| Crystal | Symmetry | Method | Remark | Result | lab value |
|---|---|---|---|---|---|
| lutetium scandium germanide LuScGe2 | Amm2, orthorhombic | r2SCAN | - | ρ_calc 7.567 g/cm³; average distance from each atom to its closest neighbor 2.728 Å; length of lattice vector a 3.823 Å; cell length b 4.081 Å; unit cell dimension c 10.27 Å; average distance from the Lu site to its 7 nearest neighbors 2.909 Å | - |
| chromium arsenide CrAs2 | P-6m2, hexagonal | r2SCAN | - | ρ_calc 6.519 g/cm³; average distance from each atom to its closest neighbor 2.400 Å; length of lattice vector a 3.353 Å; unit cell dimension c 5.279 Å; average distance from the As site to the atoms in its nearest-neighbour shell 2.400 Å | - |
| strontium magnesium arsenide Sr2MgAs2 | Cmc21, orthorhombic | r2SCAN | - | ρ_calc 4.020 g/cm³; average distance from each atom to its closest neighbor 2.847 Å; length of lattice vector a 4.447 Å; cell length b 16.83 Å; unit cell dimension c 7.715 Å; average distance from the As site to the atoms in its nearest-neighbour shell 3.028 Å | - |
| copper aluminum bismuth selenide CuAl2BiSe2 | I-4m2, tetragonal | r2SCAN | - | ρ_calc 5.405 g/cm³; average distance from each atom to its closest neighbor 2.493 Å; length of lattice vector a 4.143 Å; unit cell dimension c 17.34 Å; average distance from the Bi site to its 4 nearest neighbors 2.665 Å | - |
| BaSr4N2S2 | C2/m | r2SCAN | - | ρ_calc 4.093 g/cm³; average distance from each atom to its closest neighbor 2.665 Å; length of lattice vector a 13.95 Å; cell length b 5.034 Å; cell angle beta (conventional cell) 125.2 °; mean Sr–neighbor distance (3 nearest neighbors) 2.693 Å | - |
| iron titanium fluoride FeTiF6 | P-1, triclinic | PBEsol | not the ground state | ρ_calc 3.099 g/cm³; average distance from each atom to its closest neighbor 1.899 Å; length of lattice vector a 5.476 Å; cell length b 5.481 Å; unit cell dimension c 5.481 Å; average distance from the Fe site to its 6 nearest neighbors 2.002 Å | - |
| hafnium selenide HfSe5 | Cmcm, orthorhombic | r2SCAN+D3(BJ) | - | ρ_calc 6.114 g/cm³; average distance from each atom to its closest neighbor 2.538 Å; length of lattice vector a 3.681 Å; cell length b 13.73 Å; unit cell dimension c 12.32 Å; mean Hf–neighbor distance (8 nearest neighbors) 2.721 Å | - |
| Mg-Ag-Ni-Al compound MgAgNiAl | F-43m, cubic | r2SCAN | - | ρ_calc 6.167 g/cm³; average distance from each atom to its closest neighbor 2.671 Å; length of lattice vector a 6.168 Å; average distance from the Ag site to its 8 nearest neighbors 2.671 Å | - |
| InGa3SbAs3 | Pm, monoclinic | r2SCAN | - | ρ_calc 5.437 g/cm³; average distance from each atom to its closest neighbor 2.496 Å; length of lattice vector a 6.857 Å; cell length b 4.152 Å; unit cell dimension c 7.193 Å; cell angle beta (conventional cell) 90.04 ° | - |
| cadmium mercury zinc sulfide CdHgZn3S5 | Imm2, orthorhombic | r2SCAN | - | ρ_calc 5.090 g/cm³; average distance from each atom to its closest neighbor 2.385 Å; length of lattice vector a 3.926 Å; cell length b 3.926 Å; unit cell dimension c 28.34 Å; average distance from the S site to its 4 nearest neighbors 2.424 Å | - |
| Cu3Au-type PdCu3 | - | r2SCAN | - | ρ_calc 9.953 g/cm³; average distance from each atom to its closest neighbor 2.597 Å; length of lattice vector a 3.673 Å; shortest Pd nearest-neighbor distance 2.597 Å | a = 3.662 Å (α', ordered Cu3Au type) |
| potassium sodium lithium arsenide KNaLiAs | R3m, rhombohedral | r2SCAN | - | ρ_calc 2.126 g/cm³; average distance from each atom to its closest neighbor 2.901 Å; length of lattice vector a 4.713 Å; unit cell dimension c 17.54 Å; average distance from the As site to its 6 nearest neighbors 2.813 Å | - |
| Cs2OsO2F4 | C2/m, monoclinic | r2SCAN | - | ρ_calc 5.531 g/cm³; average distance from each atom to its closest neighbor 2.157 Å; length of lattice vector a 10.67 Å; cell length b 6.364 Å; unit cell dimension c 4.986 Å; cell angle beta (conventional cell) 90.44 ° | - |
| NaGeO6I | P312 | r2SCAN | - | ρ_calc 4.715 g/cm³; average distance from each atom to its closest neighbor 1.950 Å; length of lattice vector a 5.005 Å; unit cell dimension c 5.171 Å; average distance from the Na site to its 6 nearest neighbors 2.422 Å | - |
| Rb2NaLiTe2 | P-4m2 | PBEsol | - | ρ_calc 3.709 g/cm³; average distance from each atom to its closest neighbor 3.234 Å; length of lattice vector a 5.025 Å; unit cell dimension c 8.086 Å; average distance from the Te site to its 4 nearest neighbors 3.006 Å | - |
| aluminum selenide Al2Se3 | R-3, rhombohedral | r2SCAN | - | ρ_calc 4.616 g/cm³; average distance from each atom to its closest neighbor 2.538 Å; length of lattice vector a 6.354 Å; unit cell dimension c 17.96 Å; average distance from the Se site to its 4 nearest neighbors 2.559 Å | Al2Se3 (defect wurtzite, P63mc): density = 3.91 g/cm³ |